Relaxed structures from a DFT study of a Ga vacancy near the interface of SiO2 on the polar faces of GaN

They can include metastable forms and reference structures, such as a clean host or a free molecule. Learned potentials proposed many of the starting structures, and made any amorphous part.

A periodic cell (Ga157H12N150O146Si66, charge +1), relaxed in HSE06:
531
Lattice="11.0371 11.4701 0 -11.9201 11.4701 0 0.483 -0.349 25.1699" pbc="T T T"
N -9.143 8.887 0.426
N -3.043 7.222 0.475
N 5.608 7.904 0.462
N 4.126 9.92 0.464
N -3.315 18.68 0.516
N -6.869 11.2 0.607
N -2.102 4.206 0.674
N 0.116 6.523 0.667
N -6.062 8.05 0.667
N -2.493 15.63 0.674
N 5.798 16.323 0.709
N -5.651 16.431 0.725
N 2.814 17.215 0.679
N -0.258 17.939 0.721
N 3.175 5.926 0.841
N 7.742 10.361 0.832
N 4.638 10.824 0.824
N -10.017 11.981 0.847
N 0.613 14.868 0.827
N -1.165 21.048 0.813
N -1.154 1.202 0.899
N 1.027 3.521 0.854
N -0.747 9.558 0.868
N -3.738 10.379 0.853
N 1.508 11.723 0.872
N -1.56 12.622 0.884
N -4.696 13.438 0.881
N 6.742 13.373 0.869
N 3.661 14.132 0.932
N -7.807 14.295 0.965
Ga -3.476 5.452 1.239
Ga -7.378 9.412 1.202
Ga -6.455 6.228 1.337
Ga -1.239 7.742 1.251
Ga 7.193 8.511 1.304
Ga -4.275 8.575 1.316
Ga -10.406 10.13 1.317
Ga -0.751 16.186 1.343
Ga -3.846 16.905 1.26
Ga 1.488 18.559 1.253
Ga -1.576 19.208 1.291
Ga -2.477 2.473 1.423
Ga -0.344 4.797 1.353
Ga 5.009 6.334 1.391
Ga -5.135 11.625 1.394
Ga -8.188 12.442 1.353
Ga -2.891 13.887 1.422
Ga 2.338 15.499 1.407
Ga 0.58 1.755 1.501
Ga 2.765 4.118 1.456
Ga 1.802 7.337 1.454
Ga 1.14 9.778 1.469
Ga -1.987 10.866 1.517
Ga 9.516 10.89 1.488
Ga 0.157 13.078 1.48
Ga -6.015 14.721 1.494
Ga 5.428 14.656 1.523
Ga 6.583 11.64 1.56
Ga 3.008 12.517 1.619
N -3.419 5.51 3.231
N -7.371 9.354 3.201
N -3.827 16.976 3.236
N 1.486 18.541 3.232
N -0.334 4.746 3.311
N -6.475 6.276 3.281
N 5.011 6.29 3.325
N -1.227 7.78 3.253
N 7.211 8.543 3.256
N -4.281 8.556 3.268
N -10.437 10.101 3.271
N -5.152 11.621 3.343
N -8.229 12.403 3.323
N 2.352 15.46 3.34
N -0.74 16.198 3.3
N -1.631 19.262 3.254
N 0.587 1.708 3.414
N -2.53 2.451 3.368
N 2.779 4.015 3.381
N 1.881 7.046 3.41
N 1.014 10.08 3.423
N -2.051 10.853 3.434
N 9.429 10.857 3.402
N 6.331 11.607 3.406
N 0.177 13.14 3.404
N -2.935 13.913 3.37
N -6.025 14.696 3.409
N 5.431 14.67 3.426
N 4.108 9.334 3.458
N 3.236 12.386 3.454
Ga -2.969 7.277 3.934
Ga -6.055 8.075 3.906
Ga -9.108 8.843 3.919
Ga -6.923 11.115 3.95
Ga 2.795 17.265 3.931
Ga -0.288 17.999 3.898
Ga -3.392 18.742 3.928
Ga -1.18 1.189 4.021
Ga 1.011 3.51 3.999
Ga -2.097 4.263 3.955
Ga -5.152 5.022 3.969
Ga 3.236 5.804 3.987
Ga 0.111 6.534 3.965
Ga 5.407 8.091 3.965
Ga 2.389 8.833 4.029
Ga -0.739 9.539 3.996
Ga -3.835 10.335 3.974
Ga 7.667 10.288 4.008
Ga 4.547 11.037 4.047
Ga -9.993 11.883 3.96
Ga -1.612 12.643 4.03
Ga -4.709 13.402 3.999
Ga -7.815 14.193 3.993
Ga 0.579 14.942 3.985
Ga -2.518 15.716 3.952
Ga -5.586 16.501 3.975
Ga -1.15 21.029 3.952
Ga 1.438 11.823 4.07
Ga 6.763 13.409 4.05
Ga 3.662 14.198 4.062
N 1.006 3.48 5.929
N -2.102 4.255 5.905
N -5.165 5.015 5.913
N 3.253 5.775 5.931
N 0.117 6.527 5.926
N -2.973 7.286 5.897
N -6.045 8.065 5.877
N -9.115 8.846 5.877
N -0.741 9.563 5.945
N -3.838 10.337 5.926
N 7.654 10.329 5.943
N -6.923 11.109 5.911
N -10.014 11.871 5.908
N -4.728 13.404 5.935
N -7.824 14.184 5.943
N 0.572 14.941 5.918
N -2.531 15.723 5.901
N -5.593 16.485 5.923
N 2.801 17.25 5.873
N -0.294 18.003 5.863
N -3.393 18.757 5.891
N -1.157 21.043 5.895
N -1.184 1.177 5.961
N 5.464 8.048 5.954
N 2.347 8.837 6.001
N 4.568 11.129 5.998
N 1.459 11.869 5.993
N -1.617 12.647 5.974
N 6.747 13.405 5.963
N 3.651 14.19 5.981
Ga -2.521 2.47 6.547
Ga -0.327 4.739 6.549
Ga 1.912 7.04 6.537
Ga -8.256 12.385 6.543
Ga -2.966 13.933 6.542
Ga -0.76 16.217 6.519
Ga 1.48 18.527 6.493
Ga -1.632 19.271 6.528
Ga 0.607 1.69 6.563
Ga 2.765 4.01 6.562
Ga -3.416 5.522 6.591
Ga -6.482 6.29 6.56
Ga 5.008 6.279 6.598
Ga -1.214 7.796 6.567
Ga 7.21 8.545 6.598
Ga -4.285 8.56 6.567
Ga -7.353 9.329 6.559
Ga 4.131 9.315 6.59
Ga -10.446 10.1 6.566
Ga 1.011 10.079 6.622
Ga -2.063 10.834 6.565
Ga 9.433 10.833 6.553
Ga -5.154 11.617 6.56
Ga 6.336 11.613 6.599
Ga 3.224 12.383 6.596
Ga 0.156 13.163 6.598
Ga -6.044 14.704 6.554
Ga 5.434 14.711 6.577
Ga 2.317 15.492 6.555
Ga -3.848 16.988 6.59
N 1.495 18.528 8.419
N 0.615 1.677 8.518
N 2.726 4.015 8.501
N -0.334 4.718 8.488
N -6.478 6.286 8.52
N 1.933 7.04 8.464
N -1.216 7.802 8.513
N -4.275 8.566 8.531
N -7.341 9.324 8.531
N -10.451 10.103 8.538
N -2.042 10.828 8.512
N 9.447 10.823 8.495
N -5.147 11.619 8.513
N 6.345 11.619 8.545
N -8.27 12.383 8.491
N 3.214 12.389 8.534
N -2.984 13.928 8.473
N 8.492 13.935 8.469
N -6.061 14.707 8.502
N 5.416 14.713 8.512
N 2.292 15.504 8.484
N -0.775 16.204 8.461
N -1.647 19.279 8.479
N -3.439 5.517 8.554
N 5.004 6.274 8.558
N 7.219 8.563 8.556
N 4.144 9.323 8.576
N 1.016 10.101 8.588
N 0.171 13.159 8.554
N -3.873 16.983 8.557
Ga 0.163 6.525 9.02
Ga -1.649 12.649 9.047
Ga 9.839 12.654 9.018
Ga -0.274 18.007 8.995
Ga -2.1 4.231 9.14
Ga 2.345 8.797 9.148
Ga -6.925 11.144 9.105
Ga 4.562 11.139 9.132
Ga -4.747 13.423 9.133
Ga 6.737 13.43 9.139
Ga -7.859 14.207 9.055
Ga 3.617 14.218 9.062
Ga -2.537 15.695 9.136
Ga 1.904 20.278 9.128
Ga 0.985 3.468 9.189
Ga 3.226 5.776 9.191
Ga -2.965 7.292 9.207
Ga -6.01 8.038 9.2
Ga 5.474 8.03 9.218
Ga -0.735 9.55 9.225
Ga 7.692 10.347 9.178
Ga -3.804 10.35 9.173
Ga -10.002 11.876 9.215
Ga 1.481 11.869 9.226
Ga 0.55 14.97 9.161
Ga 5.832 16.473 9.242
Ga 2.787 17.264 9.165
Ga -3.392 18.756 9.202
Ga -1.161 21.023 9.197
Ga -5.644 16.461 9.251
N 0.224 6.523 10.886
N -1.655 12.657 10.94
N 9.799 12.665 10.893
N -7.924 14.237 10.937
N 3.547 14.251 10.937
N -0.219 18.009 10.862
N -2.12 4.213 11.076
N 3.236 5.772 11.111
N -9.095 8.812 11.075
N 2.38 8.809 11.095
N -3.74 10.377 11.114
N 7.751 10.377 11.121
N -6.945 11.163 11.075
N 4.541 11.164 11.108
N -4.784 13.426 11.079
N 6.688 13.439 11.082
N -2.554 15.671 11.079
N 2.796 17.26 11.083
N 0.903 3.438 11.21
N -2.969 7.278 11.181
N -5.993 8.061 11.223
N 5.49 8.059 11.236
N -0.694 9.484 11.232
N 0.482 14.957 11.17
N -3.402 18.742 11.179
N -1.127 20.966 11.226
N -9.986 11.883 11.275
N 1.5 11.891 11.296
N -5.699 16.433 11.268
N 5.777 16.444 11.251
Ga -7.341 9.359 11.458
Ga 4.133 9.353 11.468
Ga -0.372 4.849 11.618
Ga 0.057 13.119 11.559
Ga -0.816 16.337 11.603
Ga 0.445 1.585 11.685
Ga -1.129 7.604 11.671
Ga -1.949 10.891 11.724
Ga 9.546 10.916 11.675
Ga -5.125 11.631 11.701
Ga 6.364 11.639 11.692
Ga -8.165 12.524 11.716
Ga 3.321 12.536 11.73
Ga -2.991 13.879 11.697
Ga 8.485 13.893 11.667
Ga -6.192 14.592 11.713
Ga 5.283 14.608 11.706
Ga -1.569 19.083 11.664
Ga 2.725 4.005 11.783
Ga -3.457 5.461 11.773
Ga 1.901 7.008 11.79
Ga 2.295 15.503 11.777
Ga -3.894 16.922 11.775
Ga 1.46 18.486 11.768
Ga -4.208 8.631 11.888
Ga 7.275 8.624 11.879
Ga 1.077 10.033 11.9
Ga 0.653 21.509 11.895
Ga 4.912 6.282 11.979
Ga 4.471 17.754 11.962
O -0.858 6.038 13.074
O -1.294 17.518 13.066
O 10.499 11.783 13.183
O -7.033 13.504 13.183
O 4.416 13.542 13.176
H 2.739 3.926 13.31
H 1.696 6.918 13.304
O -1.152 11.576 13.284
H 2.275 15.437 13.307
H 1.242 18.389 13.28
O -5.383 11.214 13.411
O 6.194 11.304 13.428
O -3.049 13.397 13.439
O 8.491 13.45 13.423
O -3.306 5.311 13.561
O 1.417 9.682 13.63
O -3.735 16.766 13.564
O 0.982 21.179 13.636
O -4.082 8.934 13.684
O 7.405 8.943 13.671
O 4.744 6.451 13.805
O 4.286 17.817 13.789
Si 9.368 12.386 14.245
Si -2.314 17.023 14.247
Si -1.89 5.578 14.254
Si -2.208 12.318 14.295
Si -4.509 10.319 14.417
Si 7.061 10.355 14.385
O 8.476 11.119 14.748
O 3.518 10.589 14.841
Si -6.994 13.857 14.789
Si 4.485 13.91 14.776
Si -9.149 9.462 14.925
Si 2.317 9.477 14.925
O -3.182 11.156 14.887
O -5.921 15.086 14.903
O 5.597 15.102 14.86
O -1.774 15.678 14.934
O 2.68 19.524 14.931
O -1.373 4.244 14.982
O -8.028 10.64 14.962
O 3.055 8.045 15.053
Si 3.436 18.11 15.13
Si 3.883 6.661 15.155
O 2.807 5.435 15.311
O -1.89 6.817 15.296
O -8.465 14.315 15.275
O 3.044 14.381 15.326
O -2.321 18.234 15.321
O 2.321 16.928 15.373
O -0.917 1.665 15.461
O -1.39 13.106 15.455
O 0.944 3.488 15.681
O -5.516 10.147 15.69
O 6.064 10.231 15.677
O -6.527 12.629 15.715
O 4.961 12.655 15.65
O 0.512 14.91 15.713
Si -0.619 3.188 15.934
Si 2.47 3.969 15.893
Si 4.69 11.073 15.855
Si -1.062 14.621 15.923
O -4.136 5.801 16.04
Si -6.826 11.053 15.97
Si 2.012 15.454 15.964
O -4.605 17.263 16.052
O 1.418 9.697 16.238
Si -5.196 15.74 16.195
Si 6.309 15.75 16.164
O 1.028 21.017 16.272
Si -3.003 6.916 16.449
Si -3.456 18.356 16.449
O -6.736 6.74 16.54
O 4.744 6.729 16.575
O 8.108 8.462 16.641
O -3.385 8.479 16.669
O -1.158 9.959 16.736
O -4.062 14.725 16.717
O 7.422 14.718 16.711
O -1.485 21.236 16.803
O 4.11 10.873 17.346
O -6.331 15.864 17.349
O 5.147 15.865 17.291
Si 0.303 9.617 17.37
Si 8.964 9.584 17.442
Si -2.594 9.673 17.441
O -1.165 3.312 17.474
O 2.657 4.019 17.475
O -7.313 10.828 17.497
O -1.614 14.784 17.458
Si -0.015 20.985 17.461
O 8.097 10.934 17.642
O 2.148 15.498 17.558
O -3.575 10.933 17.685
Si 4.788 17.353 17.844
Si 5.211 5.878 17.896
O -2.413 6.434 17.876
O -2.882 17.916 17.896
Si -2.692 3.161 18.045
O 0.257 8.113 18.012
Si -3.134 14.63 18.047
O 0.071 19.548 18.222
O -10.696 10.713 18.506
O 0.705 10.75 18.479
O -4.926 6.379 18.678
Si 2.631 4.84 18.841
O 6.537 6.36 18.764
O -3.371 13.246 18.825
O 8.107 13.236 18.826
O 3.971 5.761 18.93
O -2.141 9.255 18.948
Si 4.365 11.325 18.864
Si 7.508 11.747 18.919
O 3.598 17.22 18.923
O 1.31 5.775 18.951
O 9.309 9.14 18.971
Si -7.145 11.377 19.006
O 5.917 11.726 18.99
Si -4.026 11.783 18.999
Si 2.293 16.261 18.956
O -3.161 4.314 19.092
Si -3.4 5.921 19.054
O -3.593 15.783 19.103
Si -3.83 17.385 19.095
O -5.613 11.843 19.18
O -8.061 12.704 19.207
O 1.016 17.218 19.24
Si 0.777 7.264 19.289
O 3.513 12.636 19.267
Si 0.563 18.74 19.536
O 2.085 8.082 19.767
O 3.961 10.012 19.754
O 2.655 3.669 19.939
O -7.555 10.181 20.048
Si -10.865 11.277 20.014
Si 0.622 11.32 19.993
O 2.472 15.077 20.035
O 1.487 1.35 20.197
O 1.131 12.838 20.218
Si -8.991 13.578 20.212
O 1.831 19.527 20.156
Si -2.135 10.107 20.327
Si 9.325 10.053 20.305
O -3.444 11.045 20.328
O 7.982 10.967 20.294
Si 2.623 13.5 20.319
O -0.37 7.124 20.444
O 10.545 11.09 20.433
O -2.968 6.582 20.452
Si 2.734 9.319 20.537
O -0.886 11.12 20.508
O -3.305 18.011 20.495
O -0.681 18.655 20.587
Si -8.698 9.397 20.901
O 1.611 10.416 20.905
O -9.961 10.404 21.025
Si -1.771 7.346 21.228
Si -2.126 18.821 21.257
O -2.07 8.927 21.413
O -2.548 20.384 21.436
O -8.219 13.633 21.619
O 3.372 13.435 21.761
O 5.045 11.467 21.876
O 3.193 8.724 21.967
O -8.271 8.966 22.413
O -6.33 11.952 22.469
Ga 5.894 10.131 22.606
Si 4.457 12.727 22.725
O -1.862 6.766 22.772
Si -7.232 13.221 22.797
O -2.042 18.302 22.82
O 5.709 8.402 22.905
O 0.94 7.515 23.074
Si 2.278 8.366 23.25
O -0.433 4.538 23.493
O -5.844 9.075 23.457
O 5.586 13.608 23.475
O -6.432 14.481 23.452
O -3.504 15.529 23.546
O 4.492 15.926 23.47
O 1.919 16.531 23.53
O -4.557 17.821 23.532
O 0.712 19.146 23.536
O -1.76 2.202 23.64
O -3.147 4.377 23.594
O 2.393 5.049 23.617
O -4.526 6.624 23.611
O -1.772 13.645 23.556
O -0.846 16.114 23.551
O 1.1 1.18 23.721
O 5.075 5.849 23.688
O 7.066 10.873 23.736
O 0.916 12.271 23.698
O 8.294 8.581 23.841
O -3.216 8.674 23.812
O -1.513 10.576 23.828
O 9.762 10.716 23.771
Ga -5.838 10.84 23.79
O -4.064 11.279 23.832
O 3.856 18.403 23.765
Si 1.88 20.201 23.773
Ga 0.721 5.867 23.872
Si -2.972 7.093 23.903
O -9.794 10.235 23.878
O 3.556 11.988 23.926
O -8.244 12.579 23.95
Ga 6.146 15.399 23.909
Ga 0.364 17.388 23.922
Si -1.716 3.756 24.023
Si 6.015 7.235 23.955
O 1.987 9.79 23.979
Si -2.022 15.145 24.016
Ga -5.238 15.795 23.963
Si 3.371 16.87 24.048
Si -3.139 18.527 23.968
Ga -0.632 0.903 24.103
Si -5.744 7.635 24.063
Ga -0.862 12.232 24.087
O 3.255 7.494 24.232
Si 8.377 10.121 24.248
Si 3.541 5.882 24.306
Si -2.998 10.188 24.261
Si 2.089 11.379 24.275
Si -9.606 11.786 24.266
H 1.535 3.127 25.003
H -0.269 9.336 25.025
H -4.188 13.039 25.03
H 7.167 12.969 25.017
H 1.111 14.491 24.975
H -0.714 20.782 24.965
H 4.212 13.702 25.087
H -7.263 14.012 25.121
